| Compound | Space group | System | Functional | Remark | Result |
|---|---|---|---|---|---|
| monoclinic Ga2O3 | - | Hf_Ga-v_Ga, on the Ga site with 4 O neighbours at a mean 1.84 Å and the Ga site with 4 O neighbours at a mean 1.84 Å, net spin 2 μB at charge 0 and 1 μB at charge -1 | r²SCAN | it has rearranged away from the named sites; one charge is never the lowest (negative U); from an extrapolated curve; such barriers missed their lab check, and real ones can be far lower | non-radiative electron-capture barrier by Marcus theory, starting from charge state 0 0.33 eV |
| β-Si3N4 | P63/m | B on Si's site next to C on Si's site, net spin 1 μB at charge 0 and 0 μB at charge -1, in a metastable form at charge 0 | HISS | the pair isn't bound at some charges; such barriers missed their lab check, and real ones can be far lower | Marcus barrier for hole capture in charge state -1 0.02 eV |
| diamond cubic Si | Fd-3m, cubic | Au_Si-Si_i, net spin 0 μB at charge +1 and 1 μB at charge 0 | DD-r²SCAN | it has rearranged away from the named sites; one charge is never the lowest (negative U); other motions may carry the capture; one vibration describes it poorly; from an extrapolated curve; such barriers missed their lab check, and real ones can be far lower | Marcus barrier for hole capture in charge state 0 0.90 eV |